Compound; Space group; Functional; Magnetic moment [μB/atom]
bismuth sulfide bromide; #62; rev-vdW-DF2; 0.00